1. monoclinic HfO2 (space group P21/c), interstitial Ta, net spin 0 μB at charge +3 and 1 μB at charge +2: hybrid DFT (HSE06) (remark: the spin is unsure) mass-weighted displacement ΔQ between the charge states (+3/+2) 2.67 amu^½ Å, largest displacement of an atom between the charge states (+3/+2) 0.16 Å